{"compound": "In3GaTe4", "space_group": "I422", "method": "PET-MAD-S 1.6 (machine-learned potential)", "formation energy per atom [eV per atom]": -0.33}
{"compound": "PtPdSi2", "space_group": "P4mm", "system": "As substituting for Si (next to 4 Pd and 2 Pt), 1 in 16", "method": "MACE-MPA-0 (machine-learned potential)", "ΔE_sub [eV]": 0.88}
{"compound": "Cd2AsCl", "space_group": "P3m1", "system": "(11-20) surface, 6.7 Å film", "method": "PBEsol+D3(BJ)", "remark": "doubtful: it includes the strain energy of another functional's geometry", "γ_surf [J/m²]": 0.38}
{"compound": "TiSc2SiO7", "space_group": "Cm, #8", "method": "SevenNet-0 (machine-learned potential)", "formation energy per atom [eV per atom]": -3.27}